DFT results

With PBEsol+D3(BJ), we obtain for intermetallic Au2Cu2SnIn (space group #107) a calculated band gap of 0.00 eV.

Calculations on intermetallic CoNi8 (space group #139) with optB86b-vdW yield a magnetization M of 0.74 μB per atom.

With DFT (PBEsol), we obtain for Ga2AlP2As (space group #119) (remark: without LO-TO splitting) a highest Γ-point phonon frequency of 431 cm-1.

With HSE12, we obtain for W3Zn2CdGa6 (space group Fmmm) a volume of 15.2 A^3/atom.